Computed values

monoclinic AlTaO₄ (aluminum tantalate) (C2/m, #12), -1.2% biaxial strain in the (001) plane by PBE0@PBE -> calculated smallest direct gap 7.056 eV
monoclinic HfLa₂BaO₆ (P2₁/c, #14) by LDA -> energy of formation -3.68 eV per atom
Mn3Co6Ga2Si (P-3m1) by MACE-MPA-0 (machine-learned potential) -> energy of formation -0.32 eV per atom
tetragonal Sb₂TaOsO₈ (I-4, #82) by GGA-PBE -> lattice constant a 5.267 Å, lattice constant c 11.24 Å, density 7.907 g/cm³, mean distance to the nearest neighbour 1.969 Å